First-principles data

WC gives the (11-20) surface of PtAu (P-6m2) (12.5 Å film) an electronic density of states near the Fermi level (within about 0.2 eV) of 0.610 states/eV per atom.

r2SCAN+D3(BJ) predicts that a sheet of ZrSn2PtSe8 (P2/m) (1 layer) has a ΔHf of -0.60 eV/atom.

PBE gives the (010) surface of palladium nickel germanide PdNiGe2 (No. 31) (16.7 Å film) a specific surface energy of 1.42 J m⁻².

PBE gives MgCd2Te3 (P3m1) a theoretical lowest direct bandgap of 0.990 eV.

PBE gives the (110) surface of Pb2OFCl (No. 67) (8.0 Å film) an avg. NN distance rNN of 2.400 angstrom, an extent of the slab's atomic coordinates along the surface normal of 5.982 angstrom and a minimum interatomic distance of 2.133 angstrom.

optB88-vdW predicts that a neutral Si monovacancy (V(Si)) (next to 6 Co, 1 Pd and 6 Si) in cobalt palladium silicide Co3PdSi4 (No. 146) (32-atom cell, from the pure elements) (remark: doubtful: it includes the strain energy of another functional's geometry) has a formation energy of 0.51 eV.

r2SCAN gives a neutral interstitial Li atom (Li(i)) in 4H-germanium (32-atom cell) a maximum host-atom displacement Δr_max of 0.062 angstrom.

LDA predicts that Sn incorporated on the Sb sublattice (Sn(Sb)) in Ga4PAs2Sb (No. 82) (1 in 4) (remark: doubtful) has a net spin magnetic moment per cell of 0.000 μ_B and a maximum local spin moment of 0.000 μ_B.

LDA predicts that the (100) surface of Hg5Se4Te (No. 119) (4.4 Å film) (remark: doubtful: it includes the strain energy of another functional's geometry) has a specific surface energy of 0.25 J m⁻².

PBE gives a neutral Hf monovacancy (V(Hf)) in hafnium platinum silicide HfPtSi (No. 62) (24-atom cell, from the pure elements) a formation energy of 3.40 eV.

PBEsol gives WMoIrCu5 intermetallic (No. 38) an electronic density of states near the Fermi level (within about 0.4 eV) of 0.689 states/eV per atom.

rVV10 predicts that the (100) surface of vanadium cobalt nickel silicide VCo2NiSi2 (No. 31) (3.6 Å film) (remark: doubtful: it includes the strain energy of another functional's geometry) has a specific surface energy of 2.30 J m⁻².

PBE+D3(BJ) gives the (11-20) surface of In3PAsSb (No. 156) (4.4 Å film) a theoretical lowest direct bandgap of 1.705 eV.

PBE gives CaGeSi (No. 160) a theoretical Eg of 0.00 eV.

SevenNet-0 (machine-learned potential) predicts that a neutral N interstitial (N(i)) in hafnium zirconium titanium nitride HfZr3Ti2N6 (No. 8) (36-atom cell, from the pure elements) has a formation energy of 1.69 eV.

PBE+D3(BJ) predicts that a two-dimensional crystal of BiSb3Te6 (No. 8) (2 layers) has a valence band maximum below the vacuum level of 4.74 eV.